First-principles data

## SnAgY (space group P6_3mc), r2SCAN structure
DFT-HSE06 results
ballistic conductance per area (across the (0001) plane): 0.0579 ×10¹⁵ S/m²
ballistic conductance per area (across the (10-10) plane): 0.0955 ×10¹⁵ S/m²
ballistic conductance per area (across the (11-20) plane): 0.0978 ×10¹⁵ S/m²
ballistic conductance per area (across the (10-11) plane): 0.0893 ×10¹⁵ S/m²

## reaction cyclo[CH(SiCl2)CHCHCHCH]* → (Cp)* + SiCl2* on Si-terminated ZrSi2(021) (axes c < a < b)
rev-vdW-DF2 results
remark: not checked against measurements
reaction energy (each species adsorbed separately): -0.34 eV